First-principles data

r2SCAN run on CsKPdH4 (I-4m2), Rb dopant on a Cs site, 1 in every 4 substituted finished: substitutional energy = -0.11 eV
PBEsol run on TaRuO4 (110) (I41md), 4.8 Å thick finished: WF = 5.99 eV
r2SCAN run on Co7Ag3 (Amm2) finished: average DOS within approximately ±0.4 eV of the Fermi level = 0.736 states/eV per atom, spin polarisation near the Fermi level = -66.40 %, largest local spin magnetic moment μ_spin = 2.005 μB
HSE06 run on FeRh4Si2 (10-11) (R-3m), 6.9 Å thick finished: WF = 4.37 eV
r2SCAN run on V4Cr3 (010) (Cm), 4.3 Å thick finished: average DOS within approximately ±0.2 eV of the Fermi level = 1.126 states/eV per atom
HSE06 run on CaCu4P2 (P42/mnm), (001) surface, 3.7 Å film (remark: doubtful: this k-mesh is coarse for a metal) finished: electron affinity (EA) = 3.27 eV
PBEsol+D3(BJ) run on GaAl7N8 (Fmm2), neutral N vacancy (site 2 of 5), 64-atom cell, from the pure elements (remark: doubtful: it includes the strain energy of another functional's geometry) finished: formation enthalpy = 4.86 eV
HSE06 run on Fe2Pd3Ni (100) (C2/m), 15.8 Å thick finished: average DOS within approximately ±0.2 eV of the Fermi level = 0.306 states/eV per atom, spin polarisation near the Fermi level = -34.73 %, largest local spin magnetic moment μ_spin = 3.613 μB
HSE06 run on SrRhAl4Si2 (P4/mmm), Hg dopant on an Al site, 1 in every 16 substituted finished: substitutional energy = 1.06 eV
r2SCAN run on Bi3InSe6 (Cmc21), Ga substituting for In, 1 in 4 finished: substitutional energy = -0.10 eV
EAM (force field) run on Ta4CoAl (P4/mcc) finished: elastic constant C44 = 54.58 GPa, ν (Hill average) = 0.360, isotropic aggregate VP = 4.008 km/s, aggregate shear-wave velocity VS = 1.872 km/s, θD^el = 245.3 K
r²SCAN+rVV10 run on ZrPdNiSn (F-43m), Ta dopant on a Zr site, 1 in every 8 substituted finished: average DOS within approximately ±0.4 eV of the Fermi level = 0.451 states/eV per atom
r2SCAN run on Y2Pd2Au (100) (P4/mbm), 11.1 Å thick (remark: doubtful) finished: average DOS within approximately ±0.2 eV of the Fermi level = 0.560 states/eV per atom
HSE06 run on Nb4VN5 (P-6m2), neutral N vacancy (site 1 of 3), vs. pure elements, 40 atoms/cell (remark: doubtful: it includes the strain energy of another functional's geometry) finished: formation enthalpy = 4.70 eV
r²SCAN+D3(BJ) run on vacancy-ordered double perovskite K2TiCl6, Ba dopant on a K site, 1 in every 8 substituted (remark: doubtful: the cells may be in different spin or electronic states, so their differences needn't come from the stated change) finished: calculated maximum gap around the Fermi energy = 2.281 eV
mTASK run on Tl2O (R-3m), neutral Tl vacancy (site 2 of 2), 24-atom cell finished: net spin magnetic moment per cell = 1.009 μB, largest local spin magnetic moment μ_spin = 0.187 μB